Relaxed structures from a DFT study of Sb on Te's site in Mg3CdTe4 (P-43m)

They can include metastable forms and reference structures, such as a clean host or a free molecule. Learned potentials proposed many of the starting structures, and made any amorphous part.

A periodic cell (Cd6Mg18SbTe23, charge +2, net moment 1 μB), relaxed in DD-RSH-CAM:
48
Lattice="6.4584 -6.4584 6.4584 6.4584 -6.4584 -6.4584 6.4584 12.9167 0" pbc="T T T"
Te 8.173 1.588 -4.758
Te 11.254 4.805 -4.796
Te 10.795 -2.174 -4.552
Sb 8.765 -4.124 -4.309
Mg 9.686 6.501 -3.256
Mg 12.923 3.233 -3.23
Mg 9.917 -6.454 -3.082
Mg 12.954 -3.38 -3.09
Mg 6.357 -3.001 -3.129
Mg 9.612 -0.019 -3.067
Te 8.099 -8.044 -1.71
Te 4.839 -4.805 -1.675
Te 4.884 1.52 -1.731
Te 17.659 1.683 -1.688
Te 8.141 4.76 -1.693
Te 8.116 11.22 -1.661
Te 14.551 -1.65 -1.648
Te 11.318 1.613 -1.649
Te 8.079 -1.635 -1.456
Te 11.387 -4.859 -1.399
Mg 3.352 3.378 -0.544
Cd 6.763 6.759 -0.402
Cd 6.464 -6.453 -0.044
Mg 16.098 -3.235 0.033
Cd 12.925 -0.03 0.001
Mg 9.744 3.22 -0.01
Mg 16.046 3.237 -0.027
Mg 9.698 9.646 0.009
Mg 9.71 -3.255 0.107
Cd 6.425 0.02 0.121
Cd 12.994 -6.537 0.172
Te 11.195 -8.124 1.609
Te 8.057 -4.844 1.639
Te 4.772 -1.652 1.635
Te 14.53 1.626 1.625
Te 8.096 1.696 1.616
Te 11.291 4.842 1.602
Te 8.072 8.076 1.64
Te 11.303 -1.632 1.671
Mg 9.672 0.026 3.144
Mg 9.631 -6.478 3.175
Mg 6.42 -3.254 3.159
Mg 12.934 -3.265 3.176
Mg 12.892 3.224 3.164
Mg 9.667 6.415 3.187
Te 7.986 -1.551 4.695
Te 11.205 1.674 4.785
Cd 12.525 6.101 6.052

A periodic cell (Cd6Mg18SbTe23, charge +1), relaxed in DD-RSH-CAM with forces of up to 0.17 eV/Å left:
48
Lattice="6.4584 -6.4584 6.4584 6.4584 -6.4584 -6.4584 6.4584 12.9167 0" pbc="T T T"
Te 8.161 1.574 -4.744
Te 11.23 4.806 -4.744
Sb 8.307 -4.314 -4.33
Mg 5.892 -3.373 -3.372
Mg 9.808 -0.142 -3.326
Mg 12.873 3.178 -3.184
Mg 9.582 6.454 -3.222
Mg 9.706 -6.378 -3.061
Te 8.305 -2.302 -2.289
Te 4.766 1.682 -1.661
Te 8.075 4.764 -1.673
Te 14.475 4.843 -1.655
Te 11.246 -11.153 -1.649
Te 11.522 -4.895 -1.604
Te 14.643 -1.623 -1.588
Te 11.244 1.548 -1.635
Te 11.072 8.042 -1.52
Mg 9.778 -3.378 -0.128
Cd 6.571 6.526 -0.072
Mg 16.148 -3.29 0.038
Cd 12.926 -0.034 0
Mg 9.719 3.237 -0.049
Mg 16.024 3.281 -0.011
Cd 12.879 6.462 0.005
Cd 13.055 -6.54 0.076
Mg 3.318 3.359 0.08
Mg 9.609 9.761 0.066
Cd 6.125 0.337 0.322
Te 11.101 -7.968 1.57
Te 8.047 -4.747 1.567
Te 11.257 -1.71 1.557
Te 8.199 1.61 1.623
Te 14.513 1.655 1.641
Te 5.077 4.839 1.597
Te 11.254 4.831 1.646
Te 4.757 -1.61 1.717
Te 8.09 8.136 1.677
Mg 9.575 -6.352 3.211
Mg 12.913 -3.255 3.177
Mg 6.513 -3.161 3.231
Mg 9.771 -0.052 3.217
Mg 12.902 3.262 3.233
Mg 9.692 6.492 3.229
Mg 6.602 3.232 3.259
Te 8.179 -1.645 4.818
Te 11.298 1.646 4.812
Te 8.065 -8.01 4.857
Cd 12.558 6.283 6.268

A periodic cell (Cd6Mg18SbTe23, net moment 1 μB), relaxed in DD-RSH-CAM:
48
Lattice="6.4584 -6.4584 6.4584 6.4584 -6.4584 -6.4584 6.4584 12.9167 0" pbc="T T T"
Cd 12.881 6.371 -6.278
Sb 8.09 -4.761 -4.842
Te 11.362 -1.544 -4.779
Te 11.191 4.718 -4.785
Mg 9.748 -6.557 -3.379
Mg 6.346 -3.15 -3.343
Mg 9.667 0.015 -3.228
Mg 12.905 3.191 -3.226
Mg 9.658 6.446 -3.24
Te 8.094 -8.081 -1.708
Te 11.239 -4.847 -1.724
Te 8.075 -1.67 -1.698
Te 11.28 8.092 -1.697
Te 11.322 -11.311 -1.564
Te 14.563 -1.643 -1.644
Te 4.82 1.645 -1.612
Te 11.264 1.626 -1.618
Te 8.083 4.807 -1.642
Te 8.07 11.29 -1.591
Mg 9.668 -3.258 -0.053
Cd 12.874 -6.467 -0.049
Cd 6.466 -6.449 -0.05
Mg 16.109 -3.29 -0.031
Mg 3.252 -3.245 -0.034
Cd 6.495 -0.012 -0.03
Cd 12.91 -0.021 -0.001
Mg 9.689 3.239 0.011
Mg 16.11 3.23 -0.04
Cd 6.516 6.508 -0.013
Mg 3.354 3.319 0.074
Te 11.161 -8.017 1.59
Te 8.089 -4.826 1.617
Te 14.508 -4.85 1.618
Te 4.918 -1.727 1.591
Te 11.258 -1.674 1.605
Te 8.107 1.624 1.635
Te 14.538 1.64 1.625
Te 11.296 4.842 1.62
Te 8.146 8.107 1.654
Mg 12.9 -3.239 3.219
Mg 9.693 -0.031 3.217
Mg 6.473 3.225 3.224
Mg 12.92 3.249 3.225
Mg 9.634 -6.424 3.275
Mg 6.494 -3.279 3.277
Mg 9.728 6.46 3.255
Te 11.289 1.623 4.795
Te 8.121 -1.659 4.855

A periodic cell (Cd6Mg18SbTe23, charge -1), relaxed in DD-RSH-CAM:
48
Lattice="6.4584 -6.4584 6.4584 6.4584 -6.4584 -6.4584 6.4584 12.9167 0" pbc="T T T"
Cd 6.573 -6.361 -6.359
Te 11.272 4.814 -4.851
Sb 8.137 -4.781 -4.775
Te 11.281 -1.631 -4.844
Te 8.108 1.62 -4.824
Mg 9.644 -6.441 -3.257
Mg 6.483 -3.263 -3.26
Mg 12.883 -3.229 -3.23
Mg 9.688 -0.025 -3.228
Mg 12.9 3.255 -3.233
Mg 9.721 6.451 -3.235
Te 14.556 -1.65 -1.655
Te 4.831 1.648 -1.663
Te 8.1 4.826 -1.651
Te 11.288 -4.839 -1.625
Te 8.085 -1.627 -1.623
Te 11.275 1.635 -1.642
Te 14.567 4.784 -1.618
Te 11.258 8.11 -1.62
Mg 9.719 -9.713 -0.002
Cd 6.467 -6.456 -0.027
Cd 12.918 -6.492 0
Mg 3.22 -3.198 -0.001
Mg 9.682 -3.237 -0.018
Mg 16.145 -3.239 -0.002
Cd 6.437 0.003 0.006
Cd 12.924 -0.005 -0.011
Mg 3.187 3.185 0.013
Mg 9.685 3.234 -0.008
Cd 6.464 6.467 -0.001
Te 8.097 -4.82 1.639
Te 11.278 -1.642 1.63
Te 14.566 1.621 1.637
Te 8.088 1.661 1.636
Te 11.275 4.822 1.628
Te 8.089 8.116 1.64
Te 11.261 -8.095 1.65
Te 4.829 -1.65 1.656
Mg 9.675 -6.466 3.238
Mg 6.449 -3.247 3.241
Mg 12.929 -3.238 3.214
Mg 9.678 0.008 3.208
Mg 12.926 3.228 3.211
Mg 9.683 6.469 3.218
Te 8.11 -1.634 4.789
Te 11.278 1.638 4.798
Te 14.528 4.812 4.807
Te 11.28 8.058 4.814

A periodic cell (Cd6Mg18SbTe23, charge +1, net moment 2 μB), relaxed in DD-RSH-CAM with forces of up to 0.13 eV/Å left:
48
Lattice="6.4584 -6.4584 6.4584 6.4584 -6.4584 -6.4584 6.4584 12.9167 0" pbc="T T T"
Te 11.308 -1.643 -4.774
Te 8.109 1.647 -4.827
Te 11.254 4.824 -4.768
Sb 8.023 -4.789 -4.707
Mg 9.896 -6.536 -3.264
Mg 6.214 -3.136 -3.212
Mg 9.682 0.012 -3.233
Mg 12.911 3.207 -3.215
Mg 9.619 6.472 -3.222
Te 8.088 -8.014 -1.733
Te 11.312 -4.805 -1.658
Te 8.1 -1.71 -1.724
Te 4.886 1.577 -1.664
Te 11.256 -11.218 -1.635
Te 1.649 -1.607 -1.594
Te 14.575 -1.62 -1.62
Te 11.271 1.632 -1.63
Te 8.089 4.797 -1.625
Te 11.215 8.075 -1.62
Mg 3.441 3.257 -0.069
Cd 6.451 -6.452 -0.014
Cd 12.938 -6.439 0.003
Mg 9.69 -3.238 -0.02
Mg 16.155 -3.23 -0.011
Cd 6.547 -0.036 -0.03
Cd 12.908 0.002 0.007
Mg 9.696 3.221 0.019
Mg 16.074 3.283 -0.033
Cd 6.473 6.448 -0.003
Mg 9.665 9.663 0.034
Te 11.186 -8.016 1.576
Te 8.091 -4.816 1.612
Te 4.915 -1.702 1.58
Te 11.266 -1.648 1.628
Te 14.536 1.672 1.626
Te 11.295 4.829 1.638
Te 8.123 1.6 1.651
Te 8.085 8.081 1.661
Mg 9.649 -6.42 3.227
Mg 6.51 -3.246 3.238
Mg 12.925 -3.217 3.205
Mg 6.524 3.228 3.238
Mg 12.907 3.239 3.247
Mg 9.7 6.451 3.228
Mg 9.706 -0.03 3.261
Te 11.291 1.629 4.836
Te 8.116 -1.693 4.894
Cd 12.742 6.365 6.368

A periodic cell (Cd6Mg18SbTe23, charge +2, net moment 1 μB), relaxed in r2SCAN+rVV10:
48
Lattice="6.4584 -6.4584 6.4584 6.4584 -6.4584 -6.4584 6.4584 12.9167 0" pbc="T T T"
Te 11.263 4.806 -4.771
Te 8.169 1.595 -4.724
Sb 8.53 -4.096 -4.132
Mg 9.854 -0.05 -3.315
Mg 12.911 3.184 -3.224
Mg 9.624 6.46 -3.249
Mg 5.917 -3.071 -3.139
Mg 9.806 -6.412 -3
Te 8.33 -2.124 -2.053
Te 11.265 -11.201 -1.667
Te 4.753 1.634 -1.669
Te 8.108 4.778 -1.67
Te 14.525 4.826 -1.68
Te 11.572 -4.885 -1.559
Te 14.636 -1.655 -1.635
Te 11.311 1.577 -1.633
Te 11.192 8.005 -1.562
Mg 9.753 3.245 -0.059
Mg 3.308 3.435 -0.098
Cd 6.537 6.488 -0.114
Mg 9.853 -3.404 -0.005
Mg 16.138 -3.274 0.04
Cd 12.959 -0.066 -0.039
Mg 16.049 3.222 -0.023
Cd 12.931 6.39 0.012
Mg 9.618 9.649 0.036
Cd 13.11 -6.53 0.102
Cd 6.179 0.255 0.256
Te 11.138 -7.978 1.52
Te 8.042 -4.779 1.565
Te 11.309 -1.681 1.587
Te 8.21 1.581 1.558
Te 14.524 1.612 1.609
Te 5.013 4.776 1.599
Te 11.282 4.817 1.644
Te 8.062 8.061 1.643
Te 4.731 -1.628 1.657
Mg 9.569 -6.392 3.171
Mg 6.465 -3.195 3.184
Mg 12.917 -3.247 3.213
Mg 9.768 -0.039 3.195
Mg 6.622 3.177 3.223
Mg 12.907 3.189 3.199
Mg 9.691 6.466 3.21
Te 8.108 -1.622 4.744
Te 8.119 -8.112 4.798
Te 11.274 1.633 4.824
Cd 12.529 6.108 6.093

A periodic cell (Cd6Mg18SbTe23, net moment 1 μB), relaxed in r2SCAN+rVV10:
48
Lattice="6.4584 -6.4584 6.4584 6.4584 -6.4584 -6.4584 6.4584 12.9167 0" pbc="T T T"
Sb 8.143 -4.84 -4.822
Te 8.136 1.624 -4.828
Te 11.292 4.87 -4.846
Mg 6.376 -3.369 -3.177
Mg 9.684 -0.039 -3.241
Mg 12.901 3.264 -3.242
Mg 9.66 6.439 -3.221
Mg 9.765 -6.383 -3.119
Te 8.084 -1.705 -1.679
Te 4.889 1.568 -1.728
Te 11.28 1.623 -1.673
Te 8.084 -8.066 -1.639
Te 14.54 -1.647 -1.621
Te 8.084 4.797 -1.623
Te 11.192 8.059 -1.551
Te 11.371 -4.793 -1.548
Mg 3.298 3.125 -0.094
Cd 12.847 -12.724 -0.02
Cd 12.963 -6.513 0.037
Mg 3.179 -3.178 0.034
Mg 9.69 -3.22 0.016
Mg 16.16 -3.222 0.009
Cd 6.478 -0.044 -0.029
Cd 12.901 0.022 -0.013
Mg 9.696 3.19 -0.015
Mg 16.103 3.22 -0.003
Cd 6.43 6.444 -0.01
Cd 12.897 6.436 0.027
Te 11.298 -8.16 1.63
Te 8.096 -4.836 1.63
Te 4.807 -1.587 1.648
Te 11.287 -1.612 1.633
Te 8.091 1.614 1.625
Te 14.528 1.625 1.644
Te 4.8 4.784 1.605
Te 8.043 8.095 1.632
Te 11.265 4.777 1.653
Mg 9.685 -6.509 3.193
Mg 6.454 -3.222 3.205
Mg 12.941 -3.23 3.189
Mg 9.677 -0.006 3.227
Mg 6.468 3.232 3.208
Mg 9.633 6.427 3.2
Mg 12.93 3.235 3.263
Te 11.192 8.132 4.74
Te 8.113 -1.668 4.823
Te 11.258 1.637 4.818
Te 8.051 -8.024 4.866

A periodic cell (Cd6Mg18SbTe23, net moment 1 μB), relaxed in r2SCAN+rVV10:
48
Lattice="6.4584 -6.4584 6.4584 6.4584 -6.4584 -6.4584 6.4584 12.9167 0" pbc="T T T"
Te 11.225 -1.662 -4.86
Te 11.342 4.867 -4.861
Sb 8.075 -4.827 -4.769
Te 8.092 1.655 -4.828
Mg 12.861 -3.241 -3.255
Mg 9.581 -6.55 -3.161
Mg 6.533 -3.121 -3.151
Mg 9.679 0.002 -3.249
Mg 6.458 3.228 -3.213
Mg 12.891 3.21 -3.236
Mg 9.726 6.459 -3.247
Te 4.863 -4.82 -1.657
Te 11.23 -4.838 -1.664
Te 14.533 -1.667 -1.666
Te 8.103 4.834 -1.654
Te 11.26 1.624 -1.638
Te 4.775 1.652 -1.628
Te 14.526 4.72 -1.563
Te 8.119 -1.55 -1.547
Cd 0.194 -0.024 -0.069
Mg 3.098 3.278 -0.083
Mg 9.74 -9.738 0.034
Cd 12.896 -6.412 -0.012
Mg 9.691 -3.241 0.018
Mg 16.159 -3.197 0.003
Cd 6.397 0.04 0.036
Cd 12.912 -0.029 -0.022
Mg 9.658 3.228 -0.013
Cd 6.451 6.434 -0.008
Cd 12.899 6.434 -0.001
Mg 9.687 9.651 -0.012
Te 11.326 -8.089 1.631
Te 8.076 -4.824 1.625
Te 4.766 -1.633 1.634
Te 11.286 -1.642 1.647
Te 14.553 1.593 1.629
Te 8.07 1.664 1.637
Te 11.234 4.817 1.639
Te 8.079 8.071 1.632
Mg 9.692 -6.456 3.194
Mg 6.419 -3.231 3.193
Mg 9.685 0.022 3.201
Mg 12.886 3.19 3.185
Mg 9.678 6.466 3.255
Te 8.026 -1.575 4.742
Te 14.596 4.74 4.737
Te 4.872 -4.855 4.84
Te 11.267 1.63 4.833
